First-principles data

gas-phase protolysis Co(acac)2 + (CH3)2NNH2 → Co(CH3N(CH3)NH)(acac) + Hacac, Hacac: acetylacetone (enol), acac: acetylacetonate by collision-limit rate theory on ωB97M-V//ωB97X-D3(BJ) (remark: this method missed its lab check on rates; no saddle was found, and the real rate may be far lower; a ground state's spin is unsure) => log10 per-collision reaction probability (upper bound, 100 °C, high-pressure limit) -17.2, log10 per-collision reaction probability (upper bound, 200 °C, high-pressure limit) -13.3, log10 per-collision reaction probability (upper bound, 300 °C, high-pressure limit) -10.7, log10 per-collision reaction probability (upper bound, 400 °C, high-pressure limit) -8.9
the aqueous cleavage of the B-O bond of B(OH)2-OSi(OH)3 (a cluster model of borosilicate glass) by F⁻, no further explicit waters, etchant at 1 mol/L, associative path by LC-ωPBE-D3(BJ)/SMD//B3LYP-D4 (remark: this method missed its lab check; the change with temperature is unreliable; with so few waters the barrier may be far off) => lg(k/s⁻¹) per bond from Eyring theory at 80 °C and c(etchant) = 1 mol/L -0.5
AlN(10-10) surface with one NH2 bonded to each topmost Al atom and one H to each topmost N atom, reaction N-AlMeCl* + NH2 → N-AlMe(NH2)* + Cl (ligand's substitution by a radical; following N-H* + AlMe2Cl → N-AlMeCl* + CH4; the grafted Al is bonded to one N and one NH2 of the surface), calculated in a cell of 0.93 square nanometers by rev-vdW-DF2//r2SCAN+rVV10 (remark: not checked against measurements) => ΔE from infinitely separated reactants to infinitely separated products 0.70 eV, reaction energy from isolated reactants to adsorbed products (before desorption) -0.79 eV, desorption energy of the gas-phase product 1.50 eV
Σ9(221)[1-10] STGB in CsCl-type RuAl with Ni substituted for Al, with 3.75 solute atoms per square nanometre by PBEsol + Landauer transport (remark: the same calculation in r2SCAN missed its lab check on pure metals' clean boundaries; may not be converged) => change in specific resistance relative to the clean grain boundary 0.38 fΩ m², specific resistance (resistance × area) 1.20 fΩ m², average probability of electron reflection 62.3 %, area-normalised Landauer conductance, G/A 0.5195 ×10¹⁵ S/m²